We ran PET-OMAD-S (machine-learned potential) on the (010) surface of HfTi2Si3C6 (Cm) (4.8 Å film) and found that its surface energy is 2.01 J/m². When the (101̄0) surface of wurtzite InSb (8.0 Å slab) is calculated with MACE-MPA-0 (machine-learned potential), the surface energy is 0.36 J/m². We ran DFT (LDA) on the (010) surface of HfTiSi2 (Pmc21) (10.3 Å film) (remark: doubtful: it includes the strain energy of another functional's geometry) and found that its surface energy is 2.76 J/m². When the (112̄0) surface of lithium niobate-type ZnGeO₃ (10.1 Å slab) is calculated with PET-OMAD-S (machine-learned potential), the surface energy is 1.19 J/m². We ran DFT-PBE on the (110) surface of Ga₂PtFe (P4/mmm) (10.5 Å slab) (remark: doubtful: it includes the strain energy of another functional's geometry) and found that its surface energy is 1.04 J/m². We ran PET-MAD-S 1.6 (machine-learned potential) on the (112̄0) surface of InKS₂ (R3̄m) (3.9 Å slab) and found that its surface energy is 0.23 J/m². We ran PET-OMat-S (machine-learned potential) on the (010) surface of CoNiB2 (Amm2) (8.8 Å film) and found that its surface energy is 2.73 J/m². When the (110) surface of NiPdMn₂ (P4/mmm) (8.1 Å slab) is calculated with DFT-PBEsol, the surface energy is 1.88 J/m². When the (010) surface of CoZrH₃ (Cmcm) (20.6 Å slab) is calculated with PET-OMat-S (machine-learned potential), the surface energy is 1.83 J/m². We ran MACE-MPA-0 (machine-learned potential) on the (110) surface of NiPtMnFe₃ (P4mm) (5.4 Å slab) and found that its surface energy is 2.24 J/m². When the (010) surface of TiVO4 (Pmn21) (3.7 Å film) is calculated with MACE-MPA-0+D3(BJ) (machine-learned potential), the surface energy is 0.76 J/m². We ran DFT-PBEsol on the (001) surface of PdCoGe₂ (P2₁) (4.9 Å slab) and found that its surface energy is 0.95 J/m². We ran r2SCAN+D3(BJ) on the (010) surface of In₂Mg (C2/m) (8.7 Å slab) (remark: doubtful: it includes the strain energy of another functional's geometry) and found that its surface energy is 0.77 J/m². We ran PBEsol+D3(BJ) on the (112̄0) surface of rhombohedral Bi (R3̄m) (11.5 Å slab) (remark: doubtful: it includes the strain energy of another functional's geometry) and found that its surface energy is 0.71 J/m². In the lab, Bi (phase not stated) shows a mean surface energy of 0.55 J/m² (523 K, approximate value). When the (001) surface of β-FeB (Pnma) (8.0 Å slab) is calculated with SevenNet-0 (machine-learned potential), the surface energy is 2.39 J/m². We ran DFT-PBE on the (010) surface of Ge₅STe₄ (Cm) (8.3 Å slab) and found that its surface energy is 0.21 J/m².